DFT results

crystal, system, method, remark, result
α-cristobalite SiO2(101) slab with 4.9 single Si–OH groups per square nanometer of surface, "reaction O-SiMe2Cl* + H2O → O-SiMe2(OH)* + HCl (co-reactant's ligand exchange; following O-H* + SiMe2Cl2 → O-SiMe2Cl* + HCl; the grafted Si is bonded to one O of the surface), lateral cell size 1.63 nm²", transition-state theory on r2SCAN+rVV10, this method missed its lab check on barriers; a higher saddle may lie on the way, common logarithm of the reaction rate in s⁻¹ per open site under 1 Torr of reactant gas at 100 °C -3.9; common logarithm of the reaction rate in s⁻¹ per open site under 1 Torr of reactant gas at 200 °C -3.0; common logarithm of the reaction rate in s⁻¹ per open site under 1 Torr of reactant gas at 300 °C -2.4; common logarithm of the reaction rate in s⁻¹ per open site under 1 Torr of reactant gas at 400 °C -1.9; log10(kf/s⁻¹) at 100 °C starting from the adsorbed pre-reaction complex -2.7; log10(kf/s⁻¹) at 200 °C starting from the adsorbed pre-reaction complex 0.1
clean Ge(111)-(2×2) with adatoms, "reaction GeH3Cl(g) → GeH3* + Cl* (dissociative adsorption; GeH3 goes to the Ge rest atom and Cl to the Ge adatom) at an adatom and the nearest rest atom (bare Ge and bare Ge), lateral cell area of 1.66 nm²", transition-state theory on rev-vdW-DF2//r2SCAN+rVV10, r2SCAN+rVV10 missed its lab check on barriers, "common logarithm of the barrier-crossing frequency per free site, in s⁻¹, from the gas at 1 Torr and 300 °C 2.0; common logarithm of the barrier-crossing frequency per free site, in s⁻¹, from the gas at 1 Torr and 400 °C 2.0; common logarithm of the barrier-crossing frequency per free site, in s⁻¹, from the gas at 1 Torr and 500 °C 2.0; lg(k/s⁻¹), adsorbed state → TS, at 300 °C 9.4; lg(k/s⁻¹), adsorbed state → TS, at 400 °C 9.7; lg(k/s⁻¹), adsorbed state → TS, at 500 °C 9.9"